First-principles data

NH2- and NH-covered beta-phase Si3N4(0001) (6.0 and 6.0 per nm², respectively), B atom (bonded to 3 F, and to N of the surface) of intact adsorbed BF3, coverage 0.67 per nm² by r²SCAN ΔSCF on r²SCAN+rVV10 geometries (remark: not checked against measurements) => shift in B 1s core ionisation energy relative to boron attached to 3 F in BF3 gas -5.26 eV, B 1s BE shift, initial-state part (reference: B bonded to 3 F in gas-phase BF3) -2.89 eV, final-state component ΔE_final of the B 1s shift from B bonded to 3 F in BF3 gas -2.37 eV
low quartz (O2Si), B-on-Si substitution next to a Sn-on-Si substitution (B_Si–Sn_Si), charge -1, atom: B with 4 O at 1.46 to 1.48 Å, part of the defect by r²SCAN ΔSCF (remark: such values missed their lab check, which had only other elements) => B 1s core-level binding energy shift relative to substitutional B on the Si site in charge state -1 -0.20 eV, initial-state contribution to the B 1s core-level shift relative to substitutional B on the Si site in charge state -1 -0.04 eV, final-state screening term in ΔEB(B 1s) relative to B_Si(q = -1) -0.16 eV
cubic BN, boron–nitrogen divacancy (V_B–V_N), charge -2, atom: B with 3 N at 1.55 Å, 1.5 Å from the defect by HSE06 ΔSCF on r²SCAN geometries (remark: such values missed their lab check, which had only other elements) => change in boron 1s binding energy from its perfect-crystal value -1.54 eV